First-principles data

Pb4SeTe3 [P4/mmm] / MS2 (remark: doubtful: it includes the strain energy of another functional's geometry) / energy of formation -0.4 eV per atom
Fr2Ga2P2O [C2/m] / r2SCAN meta-GGA / energy of formation -0.9 eV per atom
BaRhZn2 [R-3m] / DFT (PBEsol) / energy of formation -0.3 eV per atom
Co2P2O7 [C2/m] / r2SCAN meta-GGA / energy of formation -2.0 eV per atom
N1 V2 Zr1 [No. 65] / HSE06 hybrid DFT / energy of formation -0.8 eV per atom
Al1 Ga2 N2 P1 [No. 156] / DFT-LDA (remark: doubtful: it includes the strain energy of another functional's geometry) / energy of formation -0.6 eV per atom
Al2 Si1 Ti1 [No. 119] / RPA@r2SCAN / energy of formation -0.4 eV per atom
Ag4 In1 Sb4 Sn3 [No. 6] / PET-OMAD-S (machine-learned potential) / energy of formation 0.0 eV per atom
Ag1 N2 P1 [No. 122] / r2SCAN+rVV10 / energy of formation -0.2 eV per atom
VSn2S6 [R-3] / rVV10 / energy of formation -0.6 eV per atom
Ag1 Al2 Ni1 Ti2 [No. 187] / r2SCAN meta-GGA / energy of formation -0.3 eV per atom
Au2 In2 Sb1 Sn1 [No. 160] / r2SCAN meta-GGA / energy of formation -0.1 eV per atom
HfWSn [I4/mmm] / HSE06 hybrid DFT / energy of formation -0.1 eV per atom
Si2 W1 Zr2 [No. 127] / DFT (PBEsol) / energy of formation -0.8 eV per atom
BaLaCu2Sb2 [P-3m1] / HSE06 hybrid DFT (remark: doubtful: it includes the strain energy of another functional's geometry) / energy of formation -0.9 eV per atom
Cs1 F6 Hg1 Li1 [No. 149] / PBEsol+D3(BJ) / energy of formation -1.8 eV per atom
Ca4Rh2NiPdZn2 [Cm] / SevenNet-0 (machine-learned potential) / energy of formation -0.5 eV per atom
Ac1 F6 Ga1 [No. 166] / r2SCAN+SOC / energy of formation -3.7 eV per atom
C2 N3 Nb6 O1 [No. 8] / r2SCAN meta-GGA / energy of formation -1.2 eV per atom
Ag1 Mg1 Pt6 [No. 225] / DFT-LDA / energy of formation -0.3 eV per atom
Al1 F6 Pt1 [No. 12] / r2SCAN meta-GGA (remark: doubtful: it includes the strain energy of another functional's geometry) / energy of formation -2.4 eV per atom
Cd1 Pt3 [No. 123] / HSE06 hybrid DFT / energy of formation -0.2 eV per atom
F6 Hf1 Zn1 [No. 148] / RPA@r2SCAN / energy of formation -3.4 eV per atom
InAl2P3 [Pmn21] / PET-OMAD-S (machine-learned potential) / energy of formation -0.4 eV per atom